DFT results

crystal	system	functional	remark	ΔE_TS (vs. separated reactants) [eV]	activation barrier relative to the adsorbed state [eV]	ΔE_TS = E_TS(with inhibitor) − E_TS(without inhibitor), best site on each surface [eV]
bare W(110)	reaction Al(iBu)3 → Al(iBu)2* + iBu* (Al(iBu)3 = triisobutylaluminium) at a full inhibitor layer of butanethiol (bound by BuSH → C4H9S* + ½ H2; 6.1 per nm²), less one molecule per cell,, 1.48 nm² cell	rev-vdW-DF2//r2SCAN+rVV10	not checked against measurements; from a constrained structure, not a true saddle; the inhibitors move aside, over an unknown barrier; the reference layer relaxed to a lower form	6.09	6.74	8.68
hydroxylated monoclinic HfO2(-111) surface with 2.3 terminal and 2.3 bridging OH groups per nm²	reaction Hf(NMe2)4 → Hf(NMe2)3* + NMe2* (Hf(NMe2)4 = tetrakis(dimethylamido)hafnium) at a full inhibitor layer of aniline (bound by aniline + OH* → C6H6N* + H2O; 4.6 per nm²), 1.31 nm² cell	optB88-vdW//r2SCAN+rVV10	not checked against measurements; from a constrained structure, not a true saddle; the inhibitors move aside, over an unknown barrier	11.46	12.31	13.55